First-principles data

## YIn3N4 (Pm-3m)
DFT (r2SCAN) results
volumetric mass density: 7.668 g/cm^3
mean NN distance: 2.366 Å
a-axis length: 4.732 Å
average nearest-neighbor distance around Y (CN = 6): 2.366 Å
average nearest-neighbor distance around In (CN = 6): 2.366 Å